Computed values

La2SF4 [P4_2/mnm, no. 136] by r2SCAN shifted to the HSE06 gap => refractive index in the long-wavelength limit 1.92, optical permittivity ε_opt 3.70, index of refraction n for 589 nm light 1.96, zero-frequency electronic birefringence Δn(0) 0.018, birefringence at 589 nm 0.021, Abbe number (ν_d) 34